DFT results

DFT-r2SCAN run on NiRhPdPt (I-4m2) finished: mean atomic volume = 14 Å^3/atom
r²SCAN+U run on Li4CrReO6 (C2) finished: maximum local spin magnetic moment μ_spin within a sphere = 2.40 μB